Calculated properties

substrate-free Hf0.5Zr0.5O2 film 5 cation layers thick, cut parallel to the (111) plane of the monoclinic P21/c crystal, 49 Å² in-plane cell with alternate Hf and Zr layers, 4 O replaced by 4 × 2 F at each of the two surfaces by r2SCAN+rVV10 (remark: the same calculation in HSE06 missed its lab check; the k-mesh can miss a band edge) → ionisation energy I from bulk Ev (mean of top and bottom faces) 9.85 eV